SOGGA run on tetragonal GaTlLi2Te4 [I-4] (remark: doubtful) finished: electron effective mass = 0.47 electron masses
r2SCAN+rVV10 run on monoclinic Ga2S5 [C2/m] finished: electron effective mass = 0.34 electron masses
DFT-PBEsol run on tetragonal ordered In0.4Ga0.2Al0.4N [I-4m2] finished: electron effective mass = 0.14 electron masses
DFT (LDA) run on orthorhombic AlKRbF5 [Pmmm] finished: electron effective mass = 0.94 electron masses